Si-decorated Σ3 (111)[1-10] STGB of BCC W, with 1.44 solute atoms per square nanometre by RPBE (remark: the same calculation in r2SCAN missed its lab check) => solute segregation energy from its most stable site in bulk W to the most favourable segregation site (negative for exothermic segregation) -1.44 eV